DFT results

DFT-LDA predicts that an ultrathin sheet of Ga4SeS3 (+1.6% in-plane uniaxial strain perpendicular to the shortest lattice vector, other dimensions fixed) (remark: doubtful) has a hole mass (harmonic mean over directions) of 3.052 m_e. MACE-MPA-0 (machine-learned potential) gives Ni2Co3Si10 [R-3m] an energy of formation of -0.44 eV per atom. GFN1-xTB (tight binding) predicts that SnSi4C5 [R3m] ((0001) biaxial strain, ε = -1.5%) has a hole mass (harmonic mean over directions) of 1.166 m_e, an energy relative to the unstrained cell of 8.374 meV/atom and a mean in-plane stress, positive in tension of -7.846 GPa. DFT (PBEsol) predicts that Al2GaInP4 [R3m] ((10-10) biaxial strain, ε = +0.75%) has an energy relative to the unstrained cell of 1.142 meV/atom and a mean in-plane stress, positive in tension of 1.170 GPa.